First-principles data

| Compound | Symmetry | Case | Functional | Result |
|---|---|---|---|---|
| tetragonal Zn3Ga9O16 | P-4m2, no. 115 | - | DFT-r2SCAN | width of the transparency window above the lowest plasmon 4.15 eV; width of the spectral range with hyperbolic behavior 0.00 eV; metric chroma (C*) 13; perceptual lightness L* 22; a* value -3; b* value -13 |
| monoclinic CaAlTiN3 | Cc, no. 9 | temperature: 300 | Boltzmann equation in the hybrid HSE06 | direction-averaged lattice thermal conductivity κ_lat at 300 K from the HSE06 phonon BTE 16.31 W/(m K); HSE06 Boltzmann-transport lattice thermal conductivity κl along the poorest-conducting direction at 300 K 15.25 W/(m K); lattice thermal conductivity anisotropy ratio κ_max/κ_min at 300 K (BTE, HSE06) 1.20; average phonon linewidth-to-frequency ratio at 300 K from the Boltzmann transport equation with HSE06 0.86 %; relative coherence contribution to the lattice thermal conductivity at 300 K (BTE, HSE06) 1.70 % |